First-principles data

formula  symmetry  system  functional  EA [eV]
F7 Lu2 Tl1 (100) surface  No. 65  film 13.7 angstroms in thickness  HISS  2.05